alpha-quartz SiO$_{2}$, (N$_\text{O}$ + N$_\text{O}$) complex, charge +1, spin 1/2, about C1 symmetry, nucleus: O with 2 Si at 1.59 to 1.63 Å, 2.74 Å from the atom with the most spin by HSE06 -> p-orbital spin population in the atom's PAW sphere 0.009 electrons